Calculated properties

1. gaseous MnCp(CO)(SMe2), name: carbonyl(cyclopentadienyl)(dimethyl sulfide)manganese: r2SCAN-D4//ωB97X-D3(BJ) (remark: not checked against measurements; this method's vertical and adiabatic electronic energies are in an impossible order, so at least one is poor) ionization energy without geometry relaxation 6.15 eV
2. gaseous GaCl2(OiPr), name: dichloro(isopropoxo)gallium: CCSD(T)//ωB97X-D3(BJ) (remark: not checked against measurements) ionization energy without geometry relaxation 10.61 eV, EA_vert 0.16 eV, EA_ad 1.47 eV, negative-ion vertical detachment energy 2.99 eV
3. gaseous GaF3(OMe2), name: (dimethyl ether)trifluorogallium: CCSD(T)//ωB97X-D3(BJ) (remark: not checked against measurements) ionization energy without geometry relaxation 12.51 eV, adiabatic ionization energy (cation is a weakly bound complex of fragments) 10.92 eV, adiabatic electron affinity (AEA) with the anion as a loose complex of fragments 0.72 eV, anion vertical detachment energy (anion consists of loosely bound fragments) 3.50 eV
4. gaseous GaCl2(iPr-amd), name: dichloro(N,N'-diisopropylacetamidinato)gallium: PBE0-D3(BJ)//ωB97X-D3(BJ) (remark: not checked against measurements) ionization energy without geometry relaxation 8.15 eV, IP_ad 7.82 eV, EA_ad 0.30 eV, negative-ion vertical detachment energy 2.14 eV
5. gaseous Zr(allyl)Cl3, name: (allyl)trichlorozirconium: CCSD(T)//ωB97X-D3(BJ) (remark: not checked against measurements) ionization energy without geometry relaxation 9.14 eV, IP_ad 8.51 eV, EA_vert 0.99 eV, EA_ad 1.61 eV, negative-ion vertical detachment energy 2.05 eV
6. gaseous Mg(OH)(hfac), name: (hexafluoroacetylacetonato)(hydroxo)magnesium: B2GP-PLYP-D3(BJ)//ωB97X-D3(BJ) (remark: not checked against measurements) ionization energy without geometry relaxation 10.43 eV, IP_ad 9.94 eV, EA_vert 1.32 eV, EA_ad 1.89 eV, negative-ion vertical detachment energy 2.32 eV